formula  space group  theory  result
Al1 Co3 Fe2  P-3m1, #164  DFT (r2SCAN)  formation energy -0.34 eV per atom
Co12 Cu2 Fe15 Ga3  R-3m, #166  DFT (r2SCAN)  K_0 178 GPa
Bi2MgO4  P42/mbc  DFT (r2SCAN)  self-trapping energy for holes 0.48 eV; depth of the hole polaron level 1.66 eV
Cs11InNb4Te4S12  P1  r2SCAN+rVV10  formation energy -1.32 eV per atom
Zr6As5N2H2  R-3m  r2SCAN+D4  K_0 83 GPa
CdAl2F8  P42/n  r2SCAN+U, scaled to measurement  r2SCAN+U-derived photon energy of Mn(II) emission 2.42 eV
Hf3 O8 Zr1  P-1, #2  hybrid DFT (HSE06)  calculated minimum direct energy gap 5.61 eV
B1 Mg2 O5 Sc1  P2/m, #10  DFT (r2SCAN)  G 90 GPa; elastic modulus 228 GPa